{"compound": "a-In-Zn-O (cation ratio In:Zn = 5:1)", "system": "In atom (with a share of the trapped electrons; neighbours O at 2.11, 2.18 and 2.20 Å; nearest metal Zn at 2.90 Å; 1.57 Å from the defect) at an O vacancy (charge 0; the missing O was bonded to 2 In and 2 Zn; nearest metals In at 1.6 Å, Zn at 1.9 Å, In at 2.2 Å, Zn at 2.7 Å and In at 3.8 Å)", "method": "LAK ΔSCF on r2SCAN geometries", "remark": "not checked against measurements; a learned potential made the glass; it may ionize in a larger cell", "core-level In 3d binding-energy shift (relative to its element's mean in the defect-free film) [eV]": -0.19}